Simulation summary

Calculations on WAs<sub>2</sub>(010) (Cmc2<sub>1</sub>) (thickness t = 17.6 Å) with GGA-PBEsol yield a density of states within about 0.2 eV of the Fermi level of 0.385 states/eV per atom.
Calculations on the (110) surface of SrRhAuGa2 (P4/nmm) (4.4 Å film) with r²SCAN yield a density of states within about 0.2 eV of the Fermi level of 0.538 states/eV per atom.
With HSE12, we obtain for a (010) film of PtPd<sub>4</sub>Bi (around 8 Å in thickness, indices relative to the ordered structure's axes, outermost Pd exchanged for Zn) a density of states within about 0.2 eV of the Fermi level of 0.317 states/eV per atom.
With rVV10, we obtain for Mg<sub>3</sub>RhAg<sub>2</sub> (P4/mmm) a density of states within about 0.2 eV of the Fermi level of 0.297 states/eV per atom.
Calculations on the (100) surface of La5Se4S (I4/mmm) (6.3 Å film) with r²SCAN (remark: doubtful) yield a density of states within about 0.2 eV of the Fermi level of 0.542 states/eV per atom.
Calculations on RuB (P6<sub>3</sub>/mmc) with HSE12s yield a density of states within about 0.2 eV of the Fermi level of 0.196 states/eV per atom and a mean Fermi velocity of 8.646 10⁵ m/s.
With GGA-PBEsol, we obtain for Rb (I4/mmm) a density of states within about 0.2 eV of the Fermi level of 0.892 states/eV per atom and a mean Fermi velocity of 7.307 10⁵ m/s.
Calculations on Mg<sub>2</sub>NiGa<sub>3</sub>(010) (Cmcm) (thickness t = 8.5 Å) with HSE12 (remark: doubtful) yield a density of states within about 0.2 eV of the Fermi level of 0.283 states/eV per atom.
Calculations on a (110) film of ThSe (around 10 Å in thickness) with r²SCAN yield a density of states within about 0.2 eV of the Fermi level of 1.128 states/eV per atom.
With GGA-PBEsol, we obtain for Fe<sub>4</sub>B<sub>3</sub>(001) (C2/c) (thickness t = 7.4 Å) a density of states within about 0.2 eV of the Fermi level of 0.702 states/eV per atom, a spin polarisation near the Fermi level of -43.46 % and a largest spin moment on one atom of 2.190 μB.
With GGA-PBEsol, we obtain for a (110) film of VPt<sub>3</sub>Zn<sub>2</sub> (~8 Å thick ({110} of the parent tetragonal lattice), outermost Pt replaced by Pd) a density of states within about 0.2 eV of the Fermi level of 0.591 states/eV per atom.
With HSE, we obtain for ordered Zr<sub>0.5</sub>Ti<sub>0.5</sub>B<sub>2</sub>(11-20) (P6/mmm) (thickness t = 9.3 Å) a density of states within about 0.2 eV of the Fermi level of 0.312 states/eV per atom.
With GGA-PBEsol, we obtain for ZrTe2 (C2/m) a density of states within about 0.2 eV of the Fermi level of 0.332 states/eV per atom.
With BLYP, we obtain for LaAu<sub>2</sub>GaSi (P4/nmm) a density of states within about 0.2 eV of the Fermi level of 0.369 states/eV per atom.
With HSE12s, we obtain for a (001) film of Fe<sub>2</sub>Pd<sub>8</sub>Au (around 12 Å in thickness, indices relative to the ordered structure's axes, outermost Pd exchanged for Pt) (remark: doubtful: the cells may be in different spin or electronic states, so their differences needn't come from the stated change) a density of states within about 0.2 eV of the Fermi level of 0.343 states/eV per atom, a spin polarisation near the Fermi level of -39.33 % and a largest spin moment on one atom of 4.029 μB.
Calculations on Nb<sub>4</sub>Sn<sub>3</sub>(101) (I4/mmm) (thickness t = 7.0 Å) with r²SCAN yield a density of states within about 0.2 eV of the Fermi level of 0.619 states/eV per atom.
With r²SCAN, we obtain for Zr<sub>2</sub>TaRh(110) (P4/mmm) (thickness t = 4.6 Å) a density of states within about 0.2 eV of the Fermi level of 1.020 states/eV per atom.
With GGA-PBEsol, we obtain for Sr<sub>4</sub>SnP(101) (P4/mmm) (thickness t = 8.7 Å) a density of states within about 0.2 eV of the Fermi level of 0.583 states/eV per atom.
Calculations on Ca<sub>2</sub>ScCu<sub>9</sub>(100) (C2/m) (thickness t = 4.1 Å) with GGA-PBEsol (remark: doubtful) yield a density of states within about 0.2 eV of the Fermi level of 0.600 states/eV per atom.
Calculations on Sr<sub>2</sub>Ag(001) (C2/m) (thickness t = 22.5 Å) with GGA-PBEsol yield a density of states within about 0.2 eV of the Fermi level of 0.796 states/eV per atom.
With GGA-PBEsol, we obtain for Pt<sub>5</sub>NiGeSi<sub>2</sub>(100) (I-4m2) (thickness t = 7.8 Å) (remark: doubtful) a density of states within about 0.2 eV of the Fermi level of 0.442 states/eV per atom.
Calculations on Sc<sub>2</sub>PdSi<sub>2</sub> (P4/mbm) with r²SCAN yield a density of states within about 0.2 eV of the Fermi level of 0.518 states/eV per atom.
Calculations on a sheet of Hf<sub>2</sub>VS<sub>4</sub>Se<sub>2</sub> (C2/m) (2 monolayers) with optB86b-vdW yield a density of states within about 0.2 eV of the Fermi level of 0.480 states/eV per atom, a spin polarisation near the Fermi level of 92.66 % and a largest spin moment on one atom of 1.086 μB.
With rev-vdW-DF2, we obtain for Hf<sub>3</sub>Si<sub>2</sub>(101) (P4/mbm) (thickness t = 8.0 Å) a density of states within about 0.2 eV of the Fermi level of 0.781 states/eV per atom.
With r²SCAN, we obtain for a (001) film of Nb<sub>8</sub>Pd (parent-cubic {110} orientation, thickness of about 14 Å, with replacement of the outermost niobium by zirconium) a density of states within about 0.2 eV of the Fermi level of 1.404 states/eV per atom.
With TM, we obtain for the (010) surface of Pd4BiAs3 (Imm2) (6.0 Å film) a density of states within about 0.2 eV of the Fermi level of 0.661 states/eV per atom.
Calculations on V<sub>2</sub>Mn<sub>3</sub>CoSi<sub>2</sub>(11-20) (R3m) (thickness t = 9.9 Å) with r²SCAN+rVV10 (remark: doubtful) yield a density of states within about 0.2 eV of the Fermi level of 0.404 states/eV per atom, a spin polarisation near the Fermi level of -57.74 % and a largest spin moment on one atom of 3.441 μB.
Calculations on Y<sub>4</sub>Ag<sub>2</sub>InGa(11-20) (R-3m) (thickness t = 5.1 Å) with GGA-PBEsol yield a density of states within about 0.2 eV of the Fermi level of 1.031 states/eV per atom.
With GGA-PBEsol, we obtain for a (100) film of WAgCu (thickness ≈ 11 Å, Ru substituted for the outermost Ag) a density of states within about 0.2 eV of the Fermi level of 0.690 states/eV per atom.
Calculations on Mn<sub>5</sub>Ga<sub>6</sub>(001) (Immm) (thickness t = 17.7 Å) with EV93 yield a density of states within about 0.2 eV of the Fermi level of 0.582 states/eV per atom, a spin polarisation near the Fermi level of -31.71 % and a largest spin moment on one atom of 3.644 μB.
With r²SCAN, we obtain for the (100) surface of Sc3SiN (P4/mbm) (9.1 Å film) a density of states within about 0.2 eV of the Fermi level of 0.839 states/eV per atom.
Calculations on Mn<sub>2</sub>FeAl<sub>3</sub> (P4/mmm) with PBEsol+SOC yield a density of states within about 0.2 eV of the Fermi level of 0.724 states/eV per atom, a largest spin moment on one atom of 2.007 μB and a largest orbital moment on one atom, in size of 0.030 μB.